Simulation summary

CaF2-type cobalt disilicide, +3% strain applied along the [110] axis / MACE-MPA-0 (machine-learned potential) (remark: without LO-TO splitting) / ω_max(Γ): 335 cm^-1
ordered Lu3Ga0.5Al0.5C in P4/mmm / DFT-r2SCAN (remark: doubtful) / D(E) averaged from about 0.2 eV below to about 0.2 eV above E_F: 0.106 states/eV per atom
CaMnSnO4 in Imma, +2% uniaxial strain along [100] / DFT-PBE / atomic volume: 14.2 Å3/atom
Ti3Co3GeSi2 in P-62m / SevenNet-0 (machine-learned potential) / atomic volume: 13.3 Å3/atom